Calculated properties

Crystal & Space group & System & Theory & Remark & Result \\
\hline
ZrNi2Ag3 & P6/mmm & on the lattice of ZrNi2Zn3 & PBEsol+DMFT & - & max. long-lived d moment (PM state) 0.059 Bohr magnetons; max. d-shell μ$_{inst}$ 0.983 Bohr magnetons; mass enhancement m*/m 1.171 \\
half-Heusler ErPtSb & - & - & HSE06 & - & net magnetic moment μ 1.0 Bohr magnetons per atom \\
Mo$_2$Pb$_3$Sb & Fmm2, no. 42 & same cell size and shape as Mo$_2$Sn$_3$Sb & r2SCAN & - & density of states N(E) averaged over approximately E$_F$ ± 0.2 eV 0.491 states/eV per atom \\
chalcopyrite ZnGeSb$_2$ & I$\bar{4}$2d, no. 122 & (001)-plane biaxial strain: +3% & PET-OMAD-S (machine-learned potential) & - & E$_{strain}$ 10.92 meV per atom; average in-plane stress (tensile positive) 2.025 GPa \\
kesterite CZGeS & I-4 & - & r2SCAN & - & volume per atom 19 Å³ per atom \\
Ag$_2$CdPbTe$_4$ & I$\bar{4}$2m, no. 121 & - & SevenNet-l3i5 (machine-learned potential) & - & Voigt–Reuss–Hill shear modulus 7.32 GPa; modulus of elasticity (Hill average) 20.22 GPa; single-crystal elastic constant C11 36.13 GPa; single-crystal elastic constant C12 25.17 GPa; single-crystal elastic constant C13 24.89 GPa; single-crystal elastic constant C33 34.63 GPa \\
MgHgSi2As4 & I-4 & - & MN15-L & - & hole effective mass m$_h$* harmonically averaged over directions 0.321 m0 \\
Sn$_2$PtTe$_6$ & P$\bar{3}$m1, no. 164 & - & SCAN+rVV10 & doubtful & density of states N(E) averaged over approximately E$_F$ ± 0.2 eV 0.446 states/eV per atom \\